According to r²SCAN, Ti_Zr (site 2 of 2) in HfZr3O8 (Pmm2) (substitution level 1/6) has a lattice constant a of 3.519 Å, a lattice constant b of 7.274 Å, a lattice constant c of 5.220 Å, a mean distance from the doped site to its 4 nearest neighbours of 1.885 Å and a change in volume per atom of -0.696 %.

At the PBEsol level, HfTi3O8 (I-42m) shows a density of 6.184 g/cm³, a mean distance to the nearest neighbour of 1.900 Å, a lattice constant a of 4.843 Å, a lattice constant c of 10.31 Å, a mean distance from Hf to its 4 nearest neighbours of 2.072 Å and a mean distance from Ti to its 4 nearest neighbours of 1.895 Å.

According to LDA, Cd_Cu (site 4 of 4) in PdCu7 (Pmmm) (x_Cd = 3.57%) has a lattice constant a of 2.610 Å, a lattice constant b of 5.149 Å, a lattice constant c of 6.934 Å, a mean distance from the doped site to its 12 nearest neighbours of 2.631 Å and a change in volume per atom of 1.985 %.

At the r²SCAN level, CdZnO2(11-20) surface (P3m1) (6.7 Å thin film) shows a surface energy of 0.84 J/m2.

According to EAM (force field), FeCoPt2 (Pmmm) has a bulk modulus of 224 GPa.

At the CHGNet 0.3.0 (machine-learned potential) level, NaSn2As2(11-20) surface (R-3m) (6.1 Å thin film) shows a surface energy of 0.22 J/m2.

At the PBE level, AuCuSnBi (P3m1) shows a density of states within about 0.4 eV of the Fermi level of 0.389 states/eV per atom.

At the LDA level, InGaNAs(11-20) surface (P3m1) (7.6 Å thin film) shows a calculated smallest direct gap of 0.494 eV.